DFT-r2SCAN gives non-crystalline Zr16.4Ti12.8Nb3.6O67.3 (remark: a learned potential made the glass) a static dielectric constant of 25.3. DFT-r2SCAN gives non-crystalline Zn15.9Si10.9W7.2Sn2.2O63.8 (remark: a learned potential made the glass) a static dielectric constant of 9.25. DFT-r2SCAN gives amorphous Ge25Se48Te27 (remark: a learned potential made the glass) a static dielectric constant of 12.2. DFT-r2SCAN gives non-crystalline Ta23Si6.5O70.5 (remark: a learned potential made the glass) a static dielectric constant of 14.6.